| compound | case | functional | remark | ⁹³Nb quadrupole coupling constant e²Qq/h [MHz] |
|---|---|---|---|---|
| m-hafnium dioxide | complex formed by a substitutional niobium impurity at the hafnium site and a substitutional carbon impurity at the oxygen site (Nb(Hf)–C(O)), charge -2, spin 1/2, on the O site with 4 Hf at a mean 2.20 Å, about C1 symmetry, nucleus: Nb with 1 C at 1.99 Å and 6 O at 2.10 to 2.36 Å, part of the defect and with the most spin | PBEsol on HSE06 geometries | not checked against measurements | 103 |